Ruddlesden-Popper phase Ca₃Sn₂O₇, stress-free, space group Cmc21, the ideal Ruddlesden-Popper cell's axes a ≤ b by LDA (remark: the same calculation in PBEsol on the r2SCAN+rVV10 structure missed its lab check) → electronic dielectric constant along a 4.11, ε^∞_bb 4.11, high-frequency dielectric constant along c 4.02
diamond cubic silicon, O–C complex (Oᵢ–Cᵢ), charge +1, spin 1/2, about Cs symmetry, nucleus: O with 3 Si at 1.77 to 1.84 Å, part of the defect, 2.53 Å from the atom with the most spin by r²SCAN on HSE06 geometries (remark: sensitive to the k-mesh) → eQV_zz/h at the ¹⁷O nucleus 5.90 MHz, net spin within the atom's Voronoi cell -0.001 electrons
bare Ru(0001) versus methylated amorphous SiO2 (a model of SiOCH), with 2.8 Si-CH3 and 1.4 OH per nm², initial uptake of (1-ethyl-1,4-cyclohexadiene)(ethylbenzene)ruthenium after the inhibitor bis(dimethylamino)dimethylsilane (100 Pa; a layer with a one-molecule gap in each cell wherever it stays, which leaves SiOCH with none), precursor at 10 Pa by transition-state theory on optB88-vdW//r²SCAN+rVV10 (no better than guessing on published processes) (remark: r2SCAN+rVV10 missed its lab check on sticking probabilities; first steps on ideal surfaces, not a film's selectivity; one patch of a glass that a learned potential made; the limits are for a further step that takes 1 s or no time; the slab may have a lower form; this approach missed its lab check on selectivity; uptake on Ru(0001) is rough; uptake on SiOCH may be too low) → log10 uptake-rate ratio, Ru(0001) over SiOCH, at 150 °C (lower bound) 8.7, log10 uptake-rate ratio, Ru(0001) over SiOCH, at 250 °C (lower bound) 5.9, log10 uptake-rate ratio, Ru(0001) over SiOCH, at 350 °C (lower bound) 3.0, upper estimate of log10 of the uptake rate on Ru(0001) relative to SiOCH at 150 °C 10.6, upper estimate of log10 of the uptake rate on Ru(0001) relative to SiOCH at 250 °C 12.4, upper estimate of log10 of the uptake rate on Ru(0001) relative to SiOCH at 350 °C 12.6
isolated neutral Y–Tl atom pair, lowest electronic state found, classical scattering by the repulsive part of the potential, by centre-of-mass energy by scalar-relativistic LDA (remark: not checked against measurements) → σMT(E = 100 eV) 5.57 Å², σMT(E = 300 eV) 3.54 Å², σMT(E = 1000 eV) 2.03 Å², σMT(E = 3000 eV) 1.12 Å²
freestanding Hf₀.₅Zr₀.₅O₂ membrane with (101) faces and 8 cation layers, derived from the polar oIII polymorph (Pca2_1), polar axis c, Hf and Zr in alternate planes, with 1 × (NH2⁻ added on the positive face and H⁺ added on the negative face) per 37 Å² cell by r²SCAN+rVV10 (remark: not checked against measurements) → surface excess stress parallel to the cell edge of length 5.04 Å (positive values indicate tension) 0.25 N/m, surface stress component perpendicular to the 5.04 Å axis (positive in tension) 4.85 N/m, shear surface stress abs(f12) (axis 1 along the 5.04 Å lattice vector) 1.09 N/m
single Co atom on freestanding 1H-WSe₂ monolayer with one Se vacancy in the top Se layer by r²SCAN+rVV10 (remark: this method missed its lab check) → binding strength at the deepest site, measured from the isolated atom (positive if bound) 3.83 eV, ETS (through-sheet penetration, free atom = 0) -0.98 eV, lowest-energy-site energy with respect to bulk cobalt 1.07 eV, relative energy of the pass-through transition state (zero: Co atom in its bulk) 3.91 eV, ΔE_min (ref. adatom on pristine sheet) -2.11 eV, energy difference between the penetration transition state and an adatom on the pristine sheet, positive if the transition state is higher 0.73 eV
polar o-HfO₂ with 12.5% of the cations replaced by Fe and 3.12% of the O sites left vacant as compensation, stress-free, one quasi-random Hf28Fe4O62 cell by r²SCAN+rVV10 (remark: not checked against measurements) → Hill-averaged bulk modulus 190 GPa, Hill shear modulus, GH 92 GPa
an adlayer of NiCp on Ni/Si-terminated NiSi(111), 1.54 nm² cell by rev-vdW-DF2 (remark: not checked against measurements; at best metastable in rev-vdW-DF2; a forced packing, past saturation; lies above a mixture of thinner and denser layers in rev-vdW-DF2) → mean reaction energy per adsorbate for forming the adlayer from Ni(s), CH₄(g) and H₂(g), at 4.5 nm⁻² 5.16 eV
C substituting for Si close to the interface of SiO₂ with the polar 4H-SiC surfaces, 3.2 Å into the 4H-SiC from interface 1, the Si face, (0001), of 4H-SiC against SiO2 by TASK (remark: one site in one model; shallow levels aren't counted) → favoured charge state with the Fermi energy at the 4H-SiC VBM 0.00 e, stable charge q for a Fermi energy at the 4H-SiC conduction-band edge -1 e
GeH₂(OH)–TeGeH₃ + H₃O⁺(aq) (Ge–Te acid hydrolysis, GeTe cluster model), 3 further explicit waters, etchant at 1 mol/L, direct path with no adduct by ωB97M-V/SMD//B3LYP-D4 (remark: this method missed its lab check; probably too high, as the hydronium must stay beside the bond) → ΔG‡ component at 25 °C from the electronic energy in vacuum 12.5 kJ/mol, continuum solvation contribution to the Gibbs energy of activation at 25 °C 36.4 kJ/mol, ΔZPVE term in ΔG‡ (25 °C) -2.4 kJ/mol, thermal correction to ΔH‡ at 25 °C (ZPE not included) -4.0 kJ/mol, −TΔS contribution to ΔG‡ at 25 °C 63.9 kJ/mol
gas-phase dissociation SiH3(hmds) → SiH2(hmds) + H, hmds: bis(trimethylsilyl)amido by PBE0-D3(BJ)//ωB97X-D3(BJ) (remark: not checked against measurements) → 0 K bond dissociation energy 3.66 eV
CHNH₂(a) → CHNH(a) + H(a) on the Si-terminated (112) face of the tetragonal polymorph of WSi₂ by harmonic transition-state theory on rev-vdW-DF2 (remark: this method missed its lab check on barriers) → log10 of the reverse rate coefficient in s⁻¹ per surface site at 300 °C, for unit coverages of the reacting species 3.3
gas-phase oxidative addition MoCp2 + CH3OH → MoH(CH3O)Cp2 by PW6B95-D3(BJ)//ωB97X-D3(BJ) (remark: the same calculation in ωB97M-V missed its lab check on transition metals' reaction enthalpies) → ΔH_rxn at 298 K -88.8 kJ/mol
the gas-phase reaction Sc(MeCp)3 → Sc(cyclo[C(CH2)CHCHCHCH])(MeCp) + MeCpH, MeCpH: 1-methylcyclopentadiene by r²SCAN-D4//PBE0-D3(BJ) (remark: the same calculation in ωB97M-V missed its lab check on main-group barriers; the saddle lies below the separated products; a bond opens before this saddle, over an unknown barrier) → one-step enthalpy of activation, 298 K 147.5 kJ/mol
methylated amorphous SiO2 (a model of SiOCH), with 2.8 Si-CH3 and 1.4 OH per nm², reaction butanal → C4H8O(CH3)* (in which the surface's Si-C bond parts, with what it took from the surface in brackets), 1.45 nm² cell by HSE06-D3(BJ)//r²SCAN+rVV10 (remark: not checked against measurements; one patch of a glass that a learned potential made; the slab may have a lower form) → reaction energy to the adsorbed products, relative to the separated reactants -1.68 eV
isolated neutral Al–Si atom pair, lowest electronic state found, relative to the separate atoms by scalar-relativistic MP2 (remark: not checked against measurements) → pair interaction energy at an interatomic distance of 0.4 Å 883.8 eV, pair interaction energy at an interatomic distance of 0.45 Å 683.1 eV, pair interaction energy at an interatomic distance of 0.5 Å 529.9 eV, pair interaction energy at an interatomic distance of 0.6 Å 298.9 eV, pair interaction energy at an interatomic distance of 0.7 Å 176.2 eV, pair interaction energy at an interatomic distance of 0.8 Å 109.8 eV
InGaZnO₄ quenched into the amorphous state at 3 K ps⁻¹, O atom (bonded to 1 In, 1 Ga and 1 Zn; 3.86 Å from the defect) at interstitial H (charge -1; as a hydroxyl; nearest metals In at 2.3 Å, Ga at 2.5 Å, In at 2.5 Å, Ga at 2.8 Å and Zn at 3.0 Å) by LAK on r²SCAN geometries (remark: such values missed their lab check; a learned potential made the glass; metals trap two of the electrons, and in HSE06 such forms are almost never as stable as charge +1) → ¹⁷O quadrupole coupling C_Q (eQV_zz/h) 3.84 MHz
amorphous multicomponent oxide with In, Ga and Zn cations in a mole ratio of 4:1:1, O atom (bonded to 1 In, 2 Ga and 1 Zn; 3.65 Å from the defect) at interstitial H (charge +1; as a hydroxyl; nearest metals In at 2.3 Å, In at 2.6 Å, Zn at 2.6 Å, In at 2.6 Å and In at 2.8 Å) by r²SCAN (remark: not checked against measurements; a learned potential made the glass; without the cell's charged background, about 0.2 eV higher per unit of positive charge; with the core hole its sign may differ) → initial-state chemical shift of the O 1s binding energy from its mean in the defect-free film 0.43 eV, change in the atom's initial-state O 1s binding energy on introducing the defect 0.05 eV
amorphous multicomponent oxide with In, Ga and Zn cations in a mole ratio of 2:2:1, O atom (bonded to 1 In, 1 Ga and 2 Zn at 1.88 to 2.18 Å), defect-free, quenched sample 2 by LAK on r²SCAN geometries (remark: such values missed their lab check; a learned potential made the glass) → ¹⁷O quadrupole coupling C_Q (eQV_zz/h) 2.27 MHz
single Ir adatom on 3% biaxially tensile-strained Cu(100) by transition-state theory on RPBE with r²SCAN+rVV10's prefactor (remark: not checked against measurements) → k_hop per path along the easiest direction (T = 25 °C) 1e-07 s⁻¹, k_hop per path along the easiest direction (T = 100 °C) 0.00083 s⁻¹, k_hop per path along the easiest direction (T = 250 °C) 24 s⁻¹, k_hop per path along the easiest direction (T = 400 °C) 7100 s⁻¹
bare RuAl(110) following oxygen adsorption, 8.0 × 10¹⁴ cm⁻² O added, removal of one surface atom as AlO(g), 1.00 nm² cell by rev-vdW-DF2//r²SCAN+rVV10 (remark: not checked against measurements; a rebuilt layer, which a real surface needn't reach; an upper bound; r2SCAN+rVV10's magnetism here may be an artefact) → minimum removal energy over the sites sampled, any ligands coming from the surface 7.51 eV
an isolated pair of neutral B and Br atoms, lowest electronic state found by scalar-relativistic r²SCAN → energy separation of the two lowest-lying electronic configurations found at an internuclear distance of 0.4 Å 0.36 eV, energy separation of the two lowest-lying electronic configurations found at an internuclear distance of 0.45 Å 0.34 eV, energy separation of the two lowest-lying electronic configurations found at an internuclear distance of 0.5 Å 0.24 eV, energy separation of the two lowest-lying electronic configurations found at an internuclear distance of 0.6 Å 0.29 eV, energy separation of the two lowest-lying electronic configurations found at an internuclear distance of 0.7 Å 0.27 eV, energy separation of the two lowest-lying electronic configurations found at an internuclear distance of 0.8 Å 0.61 eV
amorphous multicomponent oxide with In, Ga and Zn cations in a mole ratio of 1:1:2, O atom (bonded to 1 Ga and 2 Zn; 1.95 Å from the defect) at interstitial H (charge +1; as a hydroxyl; nearest metals Zn at 2.2 Å, Zn at 2.5 Å, Zn at 2.5 Å, In at 2.7 Å and Zn at 3.1 Å) by r²SCAN (remark: not checked against measurements; a learned potential made the glass; without the cell's charged background, about 0.2 eV higher per unit of positive charge; with the core hole its sign may differ) → initial-state chemical shift of the O 1s binding energy from its mean in the defect-free film -0.34 eV, change in the atom's initial-state O 1s binding energy on introducing the defect 0.32 eV
gas-phase dissociative ionization e⁻ + Si(nPr)Cl3 → SiCl3 + nPr⁺ (rearranged) + 2 e⁻ by r²SCAN-D4//ωB97X-D3(BJ) (remark: not checked against measurements) → thermochemical threshold at 0 K 10.78 eV